DFT results

r²SCAN+rVV10 predicts that the band of the symmetric Al-C stretch of CH3 bonded to Al (the lower in wavenumber of 2 such; one mode per cell) at the reacting site after the step O-SiMe3* + Al2Me6 → O-Al2Me5* + SiMe4 (earlier: SiMe3(NMe2) binds at O-H and loses NMe2 as HNMe2) on α-cristobalite SiO2(101) with 4.9 single silanols per nm² (1.6 nm² cell) (remark: the product may have lower forms; less sure, as it couples to atoms that were held) has a portion of the band attributable to the stated motion of 77 %.